Calculated properties

With r²SCAN, we obtain for an O atom (bonded to 1 In and 3 Zn; 3.19 Å from the defect) at an O vacancy holding two H (charge +2; as one H on metal and a hydroxyl; the missing O was bonded to 2 In and 2 Ga; nearest metals Ga at 1.8 Å, Ga at 2.2 Å, In at 2.4 Å, In at 2.5 Å and Zn at 3.5 Å) in a-In–Ga–Zn–O with cation ratio In:Ga:Zn = 4:2:3 (remark: not checked against measurements; a learned potential made the glass; without the cell's charged background, about 0.2 eV higher per unit of positive charge; with the core hole its sign may differ) an O 1s binding energy shift without final-state effects, relative to the O average in the defect-free film of 0.46 eV and a defect-induced initial-state shift in the O 1s binding energy of the same atom of 0.16 eV.
Calculations on an O atom (bonded to 2 In and 1 Ga; to 3 In and 1 Ga without the defect; 2.95 Å from the defect) at an O vacancy (charge +2; the missing O was bonded to 2 In and 1 Ga; nearest metals In at 2.4 Å, In at 2.5 Å, Ga at 3.0 Å, In at 3.2 Å and Ga at 3.4 Å) in amorphous indium gallium oxide with an atomic In:Ga ratio of 3:1 with r²SCAN (remark: not checked against measurements; a learned potential made the glass; without the cell's charged background, about 0.2 eV higher per unit of positive charge; with the core hole its sign may differ) yield an O 1s binding energy shift without final-state effects, relative to the O average in the defect-free film of 0.31 eV and a defect-induced initial-state shift in the O 1s binding energy of the same atom of 0.09 eV.
Calculations on an O atom (bonded to 1 In, 2 Ga and 1 Zn; 3.96 Å from the defect) at an O vacancy holding two H (charge +2; as one H on metal and a hydroxyl; the missing O was bonded to 2 In, 1 Ga and 1 Zn; nearest metals Ga at 1.8 Å, In at 2.2 Å, Zn at 2.5 Å, In at 2.5 Å and In at 3.6 Å) in a-In–Ga–Zn–O with cation ratio In:Ga:Zn = 2:3:1 with r²SCAN (remark: not checked against measurements; a learned potential made the glass; without the cell's charged background, about 0.2 eV higher per unit of positive charge; with the core hole its sign may differ) yield an O 1s binding energy shift without final-state effects, relative to the O average in the defect-free film of 0.23 eV and a defect-induced initial-state shift in the O 1s binding energy of the same atom of 0.18 eV.
With r²SCAN, we obtain for an O atom (bonded to 3 In and 1 Zn; 3.35 Å from the defect) at an O vacancy (charge +2; the missing O was bonded to 2 In and 1 Zn; nearest metals In at 2.2 Å, Zn at 2.3 Å, In at 2.4 Å, Ga at 3.2 Å and In at 3.5 Å) in low-density a-InGaZnO4 (ρ = 4.75 g/cm³) (remark: not checked against measurements; a learned potential made the glass; includes a lasting rearrangement of the glass; without the cell's charged background, about 0.2 eV higher per unit of positive charge; with the core hole its sign may differ) an O 1s binding energy shift without final-state effects, relative to the O average in the defect-free film of 0.14 eV and a defect-induced initial-state shift in the O 1s binding energy of the same atom of -0.65 eV.
Calculations on an O atom (bonded to 1 Ga and 2 Zn; 3.70 Å from the defect) at an O vacancy holding two H (charge +2; as one H on metal and a hydroxyl; the missing O was bonded to 1 In, 1 Ga and 2 Zn; nearest metals Ga at 1.9 Å, Zn at 2.0 Å, Zn at 2.2 Å, In at 3.1 Å and Ga at 3.5 Å) in a-In–Ga–Zn–O with cation ratio In:Ga:Zn = 1:3:6 with r²SCAN (remark: not checked against measurements; a learned potential made the glass; without the cell's charged background, about 0.2 eV higher per unit of positive charge; with the core hole its sign may differ) yield an O 1s binding energy shift without final-state effects, relative to the O average in the defect-free film of 0.65 eV and a defect-induced initial-state shift in the O 1s binding energy of the same atom of 0.31 eV.
With r²SCAN, we obtain for an O atom (bonded to 3 Ga; 3.49 Å from the defect) at an O vacancy holding two H (charge +2; as one H on metal and a hydroxyl; the missing O was bonded to 2 In, 1 Ga and 1 Zn; nearest metals Ga at 1.7 Å, In at 2.2 Å, Zn at 2.6 Å, In at 2.7 Å and Ga at 3.7 Å) in amorphous In-Ga-Zn oxide (In:Ga:Zn = 1:3:2) (remark: not checked against measurements; a learned potential made the glass; without the cell's charged background, about 0.2 eV higher per unit of positive charge; with the core hole its sign may differ) an O 1s binding energy shift without final-state effects, relative to the O average in the defect-free film of -0.33 eV and a defect-induced initial-state shift in the O 1s binding energy of the same atom of 0.42 eV.
Calculations on an O atom (neighbours Ga at 1.86 Å (which has 4 O), Zn at 2.02 Å (4 O), Zn at 2.10 Å (4 O), In at 2.34 Å (5 O); 2.66 Å from the defect) at interstitial H (charge -1; as H on metal; nearest metals Ga at 1.7 Å, In at 1.9 Å, Zn at 2.7 Å, In at 3.1 Å and Zn at 3.2 Å) in a-In–Ga–Zn–O with cation ratio In:Ga:Zn = 1:1:2 with r²SCAN (remark: not checked against measurements; a learned potential made the glass; usually not the lowest form at this charge; without the cell's charged background, about 0.2 eV higher per unit of positive charge; with the core hole its sign may differ) yield an O 1s binding energy shift without final-state effects, relative to the O average in the defect-free film of 0.61 eV and a defect-induced initial-state shift in the O 1s binding energy of the same atom of 0.53 eV.
With r²SCAN, we obtain for an O atom (bonded to 3 In; 3.76 Å from the defect) at an O vacancy holding one H (charge -1; as H on metal; the missing O was bonded to 3 In and 1 Zn; nearest metals Ga at 1.7 Å, In at 1.7 Å, In at 2.5 Å, In at 2.9 Å and Zn at 3.2 Å) in a-In–Ga–Zn–O with cation ratio In:Ga:Zn = 4:1:1 (remark: not checked against measurements; a learned potential made the glass; metals trap two of the electrons, and in HSE06 such forms are almost never as stable as charge +1; without the cell's charged background, about 0.2 eV higher per unit of positive charge; with the core hole its sign may differ) an O 1s binding energy shift without final-state effects, relative to the O average in the defect-free film of -0.42 eV and a defect-induced initial-state shift in the O 1s binding energy of the same atom of -0.06 eV.
Calculations on an O atom (bonded to 1 Ga and 3 Zn; 3.66 Å from the defect) at interstitial H (charge -1; as H on metal; nearest metals Zn at 1.6 Å, Zn at 1.6 Å, Zn at 2.6 Å, Zn at 2.8 Å and Zn at 3.5 Å) in amorphous gallium zinc oxide with an atomic Ga:Zn ratio of 1:2 with r²SCAN (remark: not checked against measurements; a learned potential made the glass; usually not the lowest form at this charge; includes a lasting rearrangement of the glass; without the cell's charged background, about 0.2 eV higher per unit of positive charge; with the core hole its sign may differ) yield an O 1s binding energy shift without final-state effects, relative to the O average in the defect-free film of 0.22 eV and a defect-induced initial-state shift in the O 1s binding energy of the same atom of -0.13 eV.
Calculations on an O atom (neighbours Zn at 1.94 Å (which has 4 O), Zn at 1.96 Å (4 O), Zn at 1.97 Å (4 O), Zn at 2.05 Å (5 O)) in amorphous In-Ga-Zn oxide (In:Ga:Zn = 1:1:4) (defect-free, quenched sample 4) with r²SCAN (remark: not checked against measurements; a learned potential made the glass) yield an O 1s binding energy shift without final-state effects, relative to the O average in the defect-free film of -0.14 eV.
With r²SCAN, we obtain for an O atom (bonded to 3 Ga; 3.10 Å from the defect) at interstitial H (charge +1; as a hydroxyl; nearest metals Ga at 2.3 Å, Ga at 2.4 Å, Ga at 2.5 Å, Ga at 2.7 Å and Ga at 3.1 Å) in amorphous form of Ga2O3 (remark: not checked against measurements; a learned potential made the glass; without the cell's charged background, about 0.2 eV higher per unit of positive charge; with the core hole its sign may differ) an O 1s binding energy shift without final-state effects, relative to the O average in the defect-free film of 0.10 eV and a defect-induced initial-state shift in the O 1s binding energy of the same atom of 0.19 eV.
Calculations on an O atom (bonded to 2 In and 1 Ga; 2.94 Å from the defect) at an O vacancy holding one H (charge +1; as H on metal; the missing O was bonded to 3 In and 1 Zn; nearest metals Zn at 1.9 Å, In at 2.1 Å, In at 2.5 Å, In at 2.6 Å and Zn at 3.5 Å) in amorphous In-Ga-Zn oxide (In:Ga:Zn = 2:1:1) with r²SCAN (remark: not checked against measurements; a learned potential made the glass; without the cell's charged background, about 0.2 eV higher per unit of positive charge; with the core hole its sign may differ) yield an O 1s binding energy shift without final-state effects, relative to the O average in the defect-free film of 0.01 eV and a defect-induced initial-state shift in the O 1s binding energy of the same atom of 0.20 eV.
With r²SCAN, we obtain for an O atom (bonded to 3 Ga; 3.79 Å from the defect) at interstitial H (charge +1; as a hydroxyl; nearest metals Ga at 2.4 Å, Ga at 2.5 Å, In at 2.5 Å, Ga at 2.8 Å and Ga at 2.9 Å) in amorphous indium gallium oxide with an atomic In:Ga ratio of 1:5 (remark: not checked against measurements; a learned potential made the glass; without the cell's charged background, about 0.2 eV higher per unit of positive charge; with the core hole its sign may differ) an O 1s binding energy shift without final-state effects, relative to the O average in the defect-free film of 0.38 eV and a defect-induced initial-state shift in the O 1s binding energy of the same atom of 0.17 eV.
Calculations on an O atom (bonded to 3 In; 2.93 Å from the defect) at an O vacancy holding one H (charge +1; as H on metal; the missing O was bonded to 4 In; nearest metals In at 2.2 Å, In at 2.2 Å, In at 2.4 Å, In at 2.6 Å and In at 3.6 Å) in amorphous form of In2O3 with r²SCAN (remark: not checked against measurements; a learned potential made the glass; includes a lasting rearrangement of the glass; without the cell's charged background, about 0.2 eV higher per unit of positive charge; with the core hole its sign may differ) yield an O 1s binding energy shift without final-state effects, relative to the O average in the defect-free film of -0.03 eV and a defect-induced initial-state shift in the O 1s binding energy of the same atom of 0.16 eV.
With r²SCAN, we obtain for an O atom (bonded to 1 In, 1 Ga and 2 Zn; 2.65 Å from the defect) at an O vacancy holding one H (charge -1; as H on metal; the missing O was bonded to 1 In and 2 Ga; nearest metals Ga at 1.5 Å, In at 1.6 Å, Ga at 2.3 Å, Ga at 3.3 Å and Zn at 3.6 Å) in a-In–Ga–Zn–O with cation ratio In:Ga:Zn = 1:4:1 (remark: not checked against measurements; a learned potential made the glass; metals trap two of the electrons, and in HSE06 such forms are almost never as stable as charge +1; without the cell's charged background, about 0.2 eV higher per unit of positive charge; with the core hole its sign may differ) an O 1s binding energy shift without final-state effects, relative to the O average in the defect-free film of -0.20 eV and a defect-induced initial-state shift in the O 1s binding energy of the same atom of -0.28 eV.
Calculations on an O atom (bonded to 3 In and 1 Ga; 4.00 Å from the defect) at interstitial H (charge -1; as a hydroxyl; nearest metals Ga at 2.4 Å, In at 2.4 Å, Zn at 2.5 Å, Zn at 2.7 Å and In at 3.1 Å) in a-In–Ga–Zn–O with cation ratio In:Ga:Zn = 2:2:1 with r²SCAN (remark: not checked against measurements; a learned potential made the glass; metals trap two of the electrons, and in HSE06 such forms are almost never as stable as charge +1; includes a lasting rearrangement of the glass; without the cell's charged background, about 0.2 eV higher per unit of positive charge; with the core hole its sign may differ) yield an O 1s binding energy shift without final-state effects, relative to the O average in the defect-free film of 0.52 eV and a defect-induced initial-state shift in the O 1s binding energy of the same atom of 0.00 eV.
With r²SCAN, we obtain for an O atom (bonded to 2 In, 1 Ga and 1 Zn; 3.12 Å from the defect) at an O vacancy (charge 0; the missing O was bonded to 2 In and 2 Zn; nearest metals Zn at 1.7 Å, Zn at 1.8 Å, In at 2.4 Å, In at 2.7 Å and Zn at 2.7 Å) in amorphous In-Ga-Zn oxide (In:Ga:Zn = 5:1:3) (remark: not checked against measurements; a learned potential made the glass; with the core hole its sign may differ) an O 1s binding energy shift without final-state effects, relative to the O average in the defect-free film of 0.08 eV and a defect-induced initial-state shift in the O 1s binding energy of the same atom of 0.06 eV.
Calculations on an O atom (bonded to 1 In, 1 Ga and 2 Zn; to 2 In, 1 Ga and 1 Zn without the defect; 2.17 Å from the defect) at an O vacancy holding one H (charge +1; as H on metal; the missing O was bonded to 2 In and 1 Zn; nearest metals In at 1.8 Å, Zn at 1.9 Å, In at 2.1 Å, In at 3.3 Å and Zn at 3.4 Å) in a-In–Ga–Zn–O with cation ratio In:Ga:Zn = 3:1:1 with r²SCAN (remark: not checked against measurements; a learned potential made the glass; includes a lasting rearrangement of the glass; without the cell's charged background, about 0.2 eV higher per unit of positive charge; with the core hole its sign may differ) yield an O 1s binding energy shift without final-state effects, relative to the O average in the defect-free film of -0.45 eV and a defect-induced initial-state shift in the O 1s binding energy of the same atom of -0.04 eV.
Calculations on an O atom (bonded to 2 In, 1 Ga and 1 Zn; 2.86 Å from the defect) at an O vacancy holding two H (charge 0; as two H on metals; the missing O was bonded to 1 In, 1 Ga and 1 Zn; nearest metals Zn at 1.9 Å, Ga at 1.9 Å, In at 2.3 Å, Zn at 3.4 Å and Zn at 3.5 Å) in a-In–Ga–Zn–O with cation ratio In:Ga:Zn = 5:1:6 with r²SCAN (remark: not checked against measurements; a learned potential made the glass; with the core hole its sign may differ) yield an O 1s binding energy shift without final-state effects, relative to the O average in the defect-free film of 0.16 eV and a defect-induced initial-state shift in the O 1s binding energy of the same atom of 0.04 eV.
Calculations on an O atom (bonded to 2 In, 1 Ga and 1 Zn; 3.13 Å from the defect) at an O vacancy holding one H (charge -1; as H on metal; the missing O was bonded to 3 In and 1 Ga; nearest metals Ga at 1.6 Å, In at 2.2 Å, In at 2.4 Å, In at 2.5 Å and Ga at 3.4 Å) in amorphous In-Ga-Zn oxide (In:Ga:Zn = 2:1:2) with r²SCAN (remark: not checked against measurements; a learned potential made the glass; the structure isn't a minimum in HSE06; it may ionize in a larger cell; metals trap two of the electrons, and in HSE06 such forms are almost never as stable as charge +1; without the cell's charged background, about 0.2 eV higher per unit of positive charge; with the core hole its sign may differ) yield an O 1s binding energy shift without final-state effects, relative to the O average in the defect-free film of 0.29 eV and a defect-induced initial-state shift in the O 1s binding energy of the same atom of -0.12 eV.
With r²SCAN, we obtain for an O atom (bonded to 2 In and 1 Zn; to 3 In and 1 Zn without the defect; 3.02 Å from the defect) at interstitial H (charge -1; as a hydroxyl; nearest metals In at 2.6 Å, In at 2.6 Å, Ga at 2.7 Å, Zn at 2.8 Å and In at 3.1 Å) in a-In–Ga–Zn–O with cation ratio In:Ga:Zn = 3:1:2 (remark: not checked against measurements; a learned potential made the glass; it may ionize in a larger cell; metals trap two of the electrons, and in HSE06 such forms are almost never as stable as charge +1; without the cell's charged background, about 0.2 eV higher per unit of positive charge; with the core hole its sign may differ) an O 1s binding energy shift without final-state effects, relative to the O average in the defect-free film of -1.03 eV and a defect-induced initial-state shift in the O 1s binding energy of the same atom of -0.64 eV.
With r²SCAN, we obtain for an O atom (bonded to 2 In and 2 Zn; 3.05 Å from the defect) at an O vacancy (charge 0; the missing O was bonded to 2 In, 1 Ga and 1 Zn; nearest metals Ga at 1.7 Å, In at 2.1 Å, In at 2.4 Å, Zn at 2.7 Å and Zn at 2.9 Å) in a-In–Ga–Zn–O with cation ratio In:Ga:Zn = 2:1:3 (remark: not checked against measurements; a learned potential made the glass; it may ionize in a larger cell; with the core hole its sign may differ) an O 1s binding energy shift without final-state effects, relative to the O average in the defect-free film of -0.19 eV and a defect-induced initial-state shift in the O 1s binding energy of the same atom of 0.17 eV.
With r²SCAN, we obtain for an O atom (bonded to 3 In and 1 Zn; 3.45 Å from the defect) at an O vacancy holding one H (charge +1; as H on metal; the missing O was bonded to 4 In; nearest metals In at 2.1 Å, In at 2.2 Å, In at 2.8 Å, Zn at 3.2 Å and In at 3.2 Å) in amorphous indium zinc oxide with an atomic In:Zn ratio of 1:1 (remark: not checked against measurements; a learned potential made the glass; includes a lasting rearrangement of the glass; without the cell's charged background, about 0.2 eV higher per unit of positive charge; with the core hole its sign may differ) an O 1s binding energy shift without final-state effects, relative to the O average in the defect-free film of 0.26 eV and a defect-induced initial-state shift in the O 1s binding energy of the same atom of 0.13 eV.
Calculations on an O atom (bonded to 4 In; to 3 In without the defect; 2.62 Å from the defect) at interstitial H (charge -1; as H on metal; nearest metals Ga at 1.7 Å, In at 2.0 Å, In at 2.7 Å, Ga at 3.0 Å and In at 3.6 Å) in amorphous In-Ga oxide (In:Ga = 1:1) with r²SCAN (remark: not checked against measurements; a learned potential made the glass; usually not the lowest form at this charge; without the cell's charged background, about 0.2 eV higher per unit of positive charge; with the core hole its sign may differ) yield an O 1s binding energy shift without final-state effects, relative to the O average in the defect-free film of 0.20 eV and a defect-induced initial-state shift in the O 1s binding energy of the same atom of 0.25 eV.